compound & space group & case & method & remark & result \\
\hline
Hg$_2$Zn$_2$MgTe$_5$ & Imm2, No. 44 & - & PET-OMat-S (machine-learned potential) & without LO-TO splitting & highest optical phonon frequency at Γ 267 cm⁻¹ \\
TiTa$_4$Hf$_3$Si$_4$ & Amm2, No. 38 & biaxial ε$_∥$ = -1%, (001) plane & MACE-MPA-0 (machine-learned potential) & - & strain energy per atom 3.503 meV/atom; average in-plane stress (tensile positive) -3.359 GPa \\
C$_{18}$H$_{12}$AgS$_{12}$ & P$\bar{1}$, No. 2 & - & LDA & doubtful: it includes the strain energy of another functional's geometry & enthalpy of formation 0.1 eV per atom \\
Ru$_2$SrO$_6$ & P$\bar{3}$1m, No. 162 & - & r²SCAN & - & Hill-averaged shear modulus G$_H$ 39.45 GPa; E$_{VRH}$ 105.1 GPa; stiffness matrix element C11 228.6 GPa; stiffness matrix element C12 145.9 GPa; stiffness matrix element C13 60.58 GPa; stiffness matrix element C33 94.37 GPa \\
TiAl$_2$MnO$_6$ & R3, No. 146 & - & HLE17 & not the ground state & largest local spin magnetic moment μ$_{spin}$ 4.590 μB \\
PbZn$_3$Te$_4$ & P$\bar{4}$3m, No. 215 & constrained to the Cd$_3$PbTe$_4$ lattice & MACE-MPA-0 (machine-learned potential) & - & Hill-averaged shear modulus G$_H$ 5.64 GPa; E$_{VRH}$ 15.55 GPa; stiffness matrix element C11 32.02 GPa; stiffness matrix element C12 16.03 GPa; stiffness matrix element C44 4.45 GPa; ν$_H$ 0.379 \\
Bi3NbO7 & C2221 & +2.4% biaxial strain in the (010) plane & r²SCAN & - & average volume per atom 15 Å3/atom \\
Cs3SeO4F & I4/mcm & - & PBEsol & - & Hill-averaged shear modulus G$_H$ 12.91 GPa; E$_{VRH}$ 33.16 GPa; stiffness matrix element C11 37.20 GPa; stiffness matrix element C12 16.62 GPa; stiffness matrix element C13 20.23 GPa \\
In$_3$Ga$_4$P$_5$As$_2$ & R3m, No. 160 & biaxial ε$_∥$ = +1.5%, (0001) plane & HSE06 & - & calculated energy band gap 0.9 eV \\
Tl$_3$ZnNi$_4$La$_2$ & P$\bar{4}$m2, No. 115 & - & PBEsol & - & average volume per atom 20 Å3/atom \\
Ir4As4Te3Se & R3 & - & HSE06 & - & calculated E$_g$^dir 2.168 eV; hole eff. mass (directional harmonic avg.) 0.311 mₑ \\
Sc2PSe & Pmmn & on the lattice of Sc2AsSe & PBEsol & - & θ$_D$ from the mean sound velocity 445.2 K \\
Rb$_2$GeBr$_3$Cl$_2$I & P1, No. 1 & - & r²SCAN & - & reflectance (589 nm) 11.78 %; n(589 nm) 1.978; k at 589 nm 0.317; n(193 nm) 2.026; k at 193 nm 0.703 \\
Li3MgCd4 & P-4m2 & - & PBEsol & - & density of states N(E) averaged over approximately E$_F$ ± 0.2 eV 0.273 states/eV per atom \\
Al$_4$Ru$_5$Nb & P4/mmm, No. 123 & external pressure of 6 GPa & LDA & - & density of states N(E) averaged over approximately E$_F$ ± 0.2 eV 0.614 states/eV per atom \\
HgLi$_2$SiSe$_4$ & Ama2, No. 40 & - & rev-vdW-DF2 & doubtful: it includes the strain energy of another functional's geometry & enthalpy of formation -0.7 eV per atom \\